PtAu4Cu5 in P4/mmm, (110) surface, 7.9 Å film; PET-MAD-S 1.6 (machine-learned potential); surface energy: 1.4 J/m²
Ni3Ti-type Pd₃Zr(0001) slab, 20.7 Å film; EAM (force field); surface energy: 1.6 J/m²
Mg4La5Al in P4/mmm, (110) surface, 8.2 Å film; HSE06 hybrid DFT (remark: doubtful: it includes the strain energy of another functional's geometry); surface energy: 0.8 J/m²
Ta-V-Rh compound Ta₃V₃Rh₂ in R32, (101̄0) face, 8.0 Å film; HSE06 hybrid DFT (remark: doubtful: it includes the strain energy of another functional's geometry); surface energy: 3.1 J/m²
Ti-Ni-Cu compound TiNiCu₂ in P2₁/m, (010) face, 5.6 Å film; HSE06 hybrid DFT (remark: doubtful: it includes the strain energy of another functional's geometry); surface energy: 1.9 J/m²
CaPtP (calcium platinum phosphide) in P6̄m2, (112̄0) face, 10.0 Å film; r2SCAN+D3(BJ)+SOC (remark: doubtful: it includes the strain energy of another functional's geometry); surface energy: 1.5 J/m²
Zr-Co-Pt compound ZrCoPt₂ in I4/mmm, (100) face, 5.8 Å film; EAM (force field); surface energy: 2.1 J/m²
Pd₃S₂ (palladium sulfide) in R32, (101̄1) face, 13.1 Å film; optB88-vdW (remark: doubtful: it includes the strain energy of another functional's geometry); surface energy: 0.8 J/m²
SrO₂ (strontium oxide) in Immm, (100) face, 10.5 Å film; r2SCAN+rVV10; surface energy: 1.0 J/m²
ZrTiN (zirconium titanium nitride) in C2/m, (001) face, 9.9 Å film; DFT (PBEsol); surface energy: 2.1 J/m²
W-Pd compound WPd₁₂ in Im3̄, (001) face, 3.7 Å film; vdW-DF3-opt2 (remark: doubtful: it includes the strain energy of another functional's geometry); surface energy: 2.1 J/m²
Nb2Sn3 in Cmce, (001) surface, 10.6 Å film; DFT (PBEsol); surface energy: 1.6 J/m²
BaSr2Fe2O6 in I4/mmm, (101) surface, 3.8 Å film; DFT (PBEsol) (remark: not the ground state); surface energy: 0.8 J/m²
CoSi (cobalt silicide) in Pnma, (100) face, 5.3 Å film; HSE06 hybrid DFT (remark: doubtful: it includes the strain energy of another functional's geometry); surface energy: 2.2 J/m²
Ta-Nb compound Ta₂Nb₇ in C2/m, (010) face, 4.6 Å film; DFT (PBEsol); surface energy: 2.4 J/m²
SrMg2As2 in P-3m1, (10-11) surface, 13.5 Å film; PET-OMAD-S (machine-learned potential); surface energy: 0.5 J/m²
CdZn₂Te₃ (cadmium zinc telluride) in Imm2, (010) face, 13.2 Å film; r2SCAN+D4; surface energy: 0.4 J/m²
CaAu2Al in Pnma, (100) surface, 11.2 Å film; r2SCAN+SOC (remark: doubtful: it includes the strain energy of another functional's geometry); surface energy: 1.2 J/m²
HfGeSi₂O₈(010) slab in Cmm2, 9.5 Å film; HISS (remark: doubtful: it includes the strain energy of another functional's geometry); surface energy: 1.2 J/m²
Ga₂NP(010) slab in Cm, 3.5 Å film; r2SCAN meta-GGA; surface energy: 0.5 J/m²
Ti-V-Mo-Co compound TiVMoCo in P4mm, (110) face, 8.5 Å film; MACE-MPA-0 (machine-learned potential); surface energy: 2.3 J/m²
W-Ag compound W₆Ag in C2/m, (100) face, 9.4 Å film; EAM (force field); surface energy: 3.0 J/m²
AuGaS₂ (gold gallium sulfide) in Cc, (010) face, 12.6 Å film; PET-MAD-S 1.6+D3(BJ) (machine-learned potential); surface energy: 0.5 J/m²
CdHgOSe in Pca21, (100) surface, 16.7 Å film; r2SCAN meta-GGA; surface energy: 0.4 J/m²
Cu2SbTe3 in Cc, (010) surface, 7.3 Å film; mBEEF (remark: doubtful: it includes the strain energy of another functional's geometry); surface energy: 0.1 J/m²
Fe-Ir compound FeIr₈ in I4/mmm, (110) face, 11.4 Å film; HSE06 hybrid DFT (remark: doubtful: it includes the strain energy of another functional's geometry); surface energy: 3.2 J/m²
CaNiAgGe (calcium nickel silver germanide) in P4/nmm, (100) face, 7.9 Å film; r2SCAN meta-GGA; surface energy: 0.9 J/m²
Sc-Ni-Al compound ScNi₂Al in Fm3̄m, (110) face, 6.3 Å film; HSE06 hybrid DFT (remark: doubtful: it includes the strain energy of another functional's geometry); surface energy: 1.6 J/m²
NbFr₂SeBr₅(100) slab in I4mm, 3.8 Å film; r2SCAN meta-GGA; surface energy: 0.1 J/m²
Ca-Zn compound CaZn in R3̄m, (112̄0) face, 8.7 Å film; HSE06 hybrid DFT (remark: doubtful: it includes the strain energy of another functional's geometry); surface energy: 0.7 J/m²
Cd2HgSSe2 in Cmc21, (010) surface, 3.7 Å film; r2SCAN meta-GGA; surface energy: 0.2 J/m²
Zr2NiP2 in P63/mmc, (10-10) surface, 6.5 Å film; DFT (PBEsol); surface energy: 2.3 J/m²